Computed values

At the r2SCAN meta-GGA level, CuBi2KS4 (Cmc21) shows a bulk modulus divided by modulus of rigidity of 1.49, a longitudinal acoustic velocity of 3.24 km s⁻¹, a sound velocity v_T (shear mode) of 1.93 km s⁻¹, an average speed of sound of 2.14 km s⁻¹, a θ_D of 218 K and a κ_min of 0.46 W/mK. According to HSE06 hybrid DFT, AlTl2KF6 (Fm-3m) has a computed band gap of 5.86 eV. According to r2SCAN meta-GGA, Cu4Zr3Ge6 (I4/mmm) has an electronic density of states at the Fermi level N(E_F) of 0.23 per eV per atom. According to r2SCAN meta-GGA, Hf3GeO8 (I-42m) has a hole effective mass in the ab plane of 2.6 m_e and an effective hole mass along the crystallographic c axis of 2.8 m_e. At the r²SCAN+rVV10 level, Cs6HBr5 (C2/m) shows an electron effective mass of 0.71 m_e. According to r²SCAN+U, Mo2ZnBa3O9 (C2) has a ⟨μ_spin(Mo)⟩ including induced moments of 1 Bohr magnetons. At the r2SCAN meta-GGA level, Al2Ag6Y (P4/mmm) shows an ε″ (interband, 3 eV) of 6.3 and an ε″ (interband, 5 eV) of 5.2. At the r2SCAN meta-GGA level, Ir3RhFe2 (Cmcm) shows an electronic density of states at the Fermi level N(E_F) of 0.59 per eV per atom. At the r²SCAN+rVV10 level, BiPbS2F (P4/nmm) shows an electric field gradient (EFG) V_zz at lead nuclei of 13.3 ×10²¹ V/m², a η_Q(Pb) of 0.00, an electric field gradient (EFG) V_zz at bismuth nuclei of -49.3 ×10²¹ V/m², a η_Q(Bi) of 0.00, a Bi NQCC (absolute value) of 503 MHz and a frequency of the uppermost Bi NQR line of 83.8 MHz. At the r²SCAN+rVV10 level, K2TiI4Cl2 (C2/m) shows an avg. Bader vol. (K) of 23.0 Å³, an avg. Bader vol. (Ti) of 9.6 Å³, an avg. Bader vol. (I) of 47.1 Å³ and an avg. Bader vol. (Cl) of 31.2 Å³. At the r2SCAN meta-GGA level, Ta8Al7 (P42/mnm) shows a free-carrier plasma frequency of 2.11 eV, a √⟨v_F²⟩ of 2.12 ×10⁵ m/s, a ρ_0λ product of 26.4 ×10⁻¹⁶ Ω m², a ħω_p,min of 2.06 eV, an ω_p,max of 2.22 eV and a best-axis ρλ of 24.6 ×10⁻¹⁶ Ω m². At the HSE06 hybrid DFT level, SnNi2Se3 (P-3m1) shows a computed band gap of 0.00 eV.